Calculated properties

Formula & Symmetry & System & Theory & Remark & Result \\
\hline
the reaction CHNH* → HCN* + H* on N/Ti-terminated TiN(100) & - & - & r2SCAN+rVV10//rev-vdW-DF2 & not checked against measurements & reaction energy with each species adsorbed separately 0.84 eV \\
the reaction NiCp2(g) + 2/3 Si3H8(g) → NiSi2(s) + 2 CpH(g) + 5/3 H2(g) & - & - & RPBE//rev-vdW-DF2 & this method missed its lab check, putting depositions too far uphill & electronic energy of reaction -2.04 eV; free energy of reaction, ΔG$_r$, at 200 °C and a partial pressure of 1 bar for each gas -2.99 eV; free energy of reaction, ΔG$_r$, at 300 °C and a partial pressure of 1 bar for each gas -3.20 eV; free energy of reaction, ΔG$_r$, at 400 °C and a partial pressure of 1 bar for each gas -3.40 eV \\
non-crystalline SiO$_2$ with 4.1 surface OH groups per square nanometer & - & reaction O-H* + Hf(OiPr)4 → O-Hf(OiPr)3* + iPrOH (Hf(OiPr)4 = tetraisopropoxohafnium) at a full inhibitor layer of (dimethylamino)trimethylsilane (bound by SiMe3(NMe2) + H* → SiC3H9* + C2H7N; 2.8 per nm²), less one molecule per cell,, at a gas pressure of 10 Pa, in a 1.45 nm² simulation cell & transition-state theory on optB88-vdW//r2SCAN+rVV10 & not checked against measurements; crowded by its periodic images; from a constrained structure, not a true saddle; one patch of a glass that a learned potential made; the slab has a lower form; with estimated vibrations & log10(net TOF / s⁻¹) at 150 °C, without competing reactions 4.1; log10(net TOF / s⁻¹) at 250 °C, without competing reactions 4.0; log10(net TOF / s⁻¹) at 350 °C, without competing reactions 3.4 \\
the reaction RhH(PF3)* → RhH* + PF3* on Al/Rh-terminated RhAl(110) & - & - & rev-vdW-DF2 & this method missed its lab check; the barrier may be too low, as DFT didn't follow the whole path; an earlier saddle may be higher & forward barrier E$_a$,fwd, referenced to the adsorbed reactant 0.96 eV \\
zinc-blende GaP & F-43m & Ta on Ga's site, neutral, 2 unpaired electrons & r2SCAN & - & direction-independent on-site spring constant k of tantalum 17.7 eV/Å² \\
gaseous NbCl4F in the saturated vapor over solid Nb4Cl16F4 & - & molecular crystal, space group P$\bar{1}$, Z = 1 in the primitive cell & PBE0-D4//rev-vdW-DF2 & the same calculation in rev-vdW-DF2 missed its lab check on differences between like compounds; melting and decomposition are ignored & mole fraction at the temperature giving a vapor pressure of 1 Torr 1 \\
TaC & Fm-3m & cleavage on the (110) plane, cut between atomic planes 1.58 Å apart, with Ta and C outermost on both sides & r2SCAN & r2SCAN probably overstates the clean faces' magnetism & cohesive stress at a rigid separation of 1.05 Å 39.9 GPa; cohesive stress at a rigid separation of 1.4 Å 27.3 GPa; cohesive stress at a rigid separation of 1.9 Å 14.7 GPa; cohesive stress at a rigid separation of 2.6 Å 6.33 GPa; cohesive stress at a rigid separation of 3.6 Å 1.93 GPa \\
RhSi (rhodium silicide) & #198 & V$_{\mathrm{Rh}}$ center & r2SCAN + dilute-defect thermodynamics & not checked against measurements & low-temperature effective formation energy at exact stoichiometry 1.12 eV \\
the reaction SiH2I2* → SiHI2* + H* on Co/Si-terminated CoSi(100) & - & - & rev-vdW-DF2 & this method missed its lab check; an adsorbate has partly split; it probably has a faster way to split; an earlier saddle may be higher & forward barrier E$_a$,fwd, referenced to the adsorbed reactant 0.61 eV \\
cubic diamond (C) & - & Os$_{\mathrm{C}}$ center, net magnetization 1 μB (q = +1), 0 μB (q = 0) & r2SCAN & one charge would lose its carrier to a band; such barriers missed their lab check, and real ones can be far lower & E$_b$,p (classical, CC diagram, q = 0 before capture) 0.02 eV; Marcus barrier for valence-band hole capture by the 0 charge state 0.02 eV \\
HfCl$_4$(C$_2$H$_4$) → HfCl$_4$ + C$_2$H$_4$ (gas phase) & - & - & r2SCAN-D4//ωB97X-D3(BJ) & not checked against measurements & 0 K bond dissociation energy 0.17 eV \\
an isolated pair of neutral K and Zr atoms & - & lowest electronic state found, relative to the separate atoms & scalar-relativistic CCSD(T) & not checked against measurements & pair interaction energy at an interatomic distance of 1.5 Å 21.27 eV; pair interaction energy at an interatomic distance of 1.6 Å 14.83 eV; pair interaction energy at an interatomic distance of 1.8 Å 7.154 eV; pair interaction energy at an interatomic distance of 2 Å 3.451 eV; pair interaction energy at an interatomic distance of 2.2 Å 1.694 eV; pair interaction energy at an interatomic distance of 2.4 Å 0.805 eV \\
amorphous Ga-Zn oxide (Ga:Zn = 1:2) & - & O vacancy (charge +1; the missing O was bonded to 1 Ga and 3 Zn; nearest metals Ga at 1.6 Å, Zn at 2.0 Å, Zn at 2.2 Å, Zn at 2.3 Å and Zn at 3.2 Å) & LAK on r2SCAN geometries & not checked against measurements; a learned potential made the glass; this form is never the stable one in HSE06 & standard deviation σ of the entire In, Ga and H hyperfine pattern in ESR 69.4 mT; square root of the second central moment of the full EPR spectrum due to In, Ga and H hyperfine interactions without the nucleus contributing most 4.0 mT; spin delocalization (participation ratio, fraction of the ~160-atom cell) 0.046 \\
isolated C⁰–Rh⁰ atom pair & - & lowest state identified, spin-unrestricted SCF & scalar-relativistic r2SCAN & - & N↑ − N↓ at 0.45 Å separation 1; N↑ − N↓ at 0.5 Å separation 1; N↑ − N↓ at 0.6 Å separation 1; N↑ − N↓ at 0.7 Å separation 1; N↑ − N↓ at 0.8 Å separation 1; N↑ − N↓ at 0.9 Å separation 1 \\
H-terminated Si$_{0.5}$Ge$_{0.5}$(100)-(2×1) (one H per dimer atom) & - & reaction SiH3Me → SiH2Me* + H* (opening one of the surface's Si-Ge bonds; SiH3Me = methylsilane), 1.22 nm² periodic slab model & r2SCAN+rVV10 & this method missed its lab check on barriers; one random arrangement of the alloy & surface reaction barrier starting from the adsorbed state 2.00 eV; saddle-point energy relative to the isolated reactants 1.74 eV \\
amorphous indium gallium zinc oxide (In:Ga:Zn = 4:2:3 in atomic ratio) with interstitial hydrogen & - & structure 4, 168 atoms per cell & DD-PBE0 & a learned potential made the glass; not checked against measurements & charge transition level ε(+1/-1) below the CBM using the lowest-energy site of each charge state (-1 state restricted to the hydride) -0.70 eV; thermodynamic (+1/-1) level measured downwards from the conduction band minimum, with the site optimized separately for each charge state -0.49 eV \\